DFT results

[RPBE] TiMo5HTe8 (P3_1), (10-11) face, slab: large: C adsorption energy (RPBE) = 2.88 eV, O adsorption energy (RPBE) = -0.43 eV, carbon adsorption energy minus oxygen adsorption energy calculated with the RPBE functional = 3.30 eV
[the study of doping limits (r2SCAN+rVV10, against HSE06's band edges)] Sn3WS5 (Pc): p-type doping limit relative to the valence band maximum = -0.19 eV, n-type doping limit below the CBM = -0.03 eV
[r2SCAN+rVV10] Zn26SnTe27 (F-43m): mass density = 5.65 g/cm³, formation energy with respect to competing phases = 31 meV atom⁻¹, cohesive energy = 2.62 eV atom⁻¹
[r²SCAN] HgPtS2 (P21/c): mass density = 9.03 g/cm³, formation energy with respect to competing phases = 15 meV atom⁻¹, cohesive energy = 3.39 eV atom⁻¹
[r²SCAN] SrCu2Si (P6_3/mmc), (0001) face: surface energy γ = 0.94 J/m^2
[r²SCAN] WN2 (tungsten dinitride) (P6_422), (20-21) face: surface energy γ = 1.45 J/m^2
[HSE06] NaBi15O8F32 (P1): calculated energy band gap = 1.99 eV
[r²SCAN] Li8Co8C32O31Se (R3m): volume per atom = 17.3 Å^3/atom
[r²SCAN] AgCu3I4 (R3m): magnetic moment per atom = 0.00 μ_B/atom
[the study of adsorption in HSE06+D4 (starting from r2SCAN's structures)] Ti2SiN (P63/mmc), (10-10) surface: ΔE_ads of H (HSE06-D4) = -0.17 eV, OH adsorption energy (HSE06+D4) = -1.23 eV, ΔΔE_ads(H − OH) with the D4-corrected HSE06 hybrid functional = 1.06 eV
[r2SCAN+rVV10] Sc4Ta2N7 (I4/mmm), (110) surface: vacuum work function = 3.24 eV
[BEEF-vdW] Ti2TaCN2 (I4/mmm), compare: mixture: BEEF-vdW formation energy = -1.246 eV atom⁻¹, σ(ΔE_f) over the BEEF-vdW ensemble = 0.193 eV atom⁻¹, spread in the energy relative to the mixture of competing phases = 7 meV atom⁻¹, share of ensemble functionals that energetically favor it over the mixture of competing phases = 0.00 %
[r²SCAN] GdAg24InAl6F48 (P1): mass density = 6.16 g/cm³, formation energy with respect to competing phases = 13 meV atom⁻¹, cohesive energy = 3.96 eV atom⁻¹
[r²SCAN] SiC (silicon carbide) (P6_3/mmc): formation energy = -0.19 eV atom⁻¹; vs measured: SiC (phase not stated): formation enthalpy -65 kJ/mol (298 K)
[r²SCAN] In2Ti8N9 (R-3m), neutral vacancy on the In sublattice, under indium-rich conditions: E_f = 0.39 eV
[PBEsol] VPt8 (I4/mmm): formation energy = -0.28 eV atom⁻¹